Simulation summary

LDA gives ZnGa₂S₄ (space group R3̄m, #166) a calculated smallest direct gap of 0.823 eV. Experimentally, bulk CdTe (zinc blende, F-43m) has a band gap of 1.5 eV. r²SCAN predicts that a cubic CdTe(110) slab (space group F4̄3m, #216) (d_slab = 11.3 Å) has a calculated smallest direct gap of 1.728 eV. PBE+D3(BJ) predicts that ReVS₃Te (space group Pmn2₁, #31) has a calculated smallest direct gap of 0.747 eV. Experimentally, bulk Ga2O3 (α (corundum), R-3c) has a smallest direct gap of 5.3 eV. WC gives a corundum-type Ga₂O₃(0001) slab (d_slab = 9.0 Å) a calculated smallest direct gap of 2.941 eV.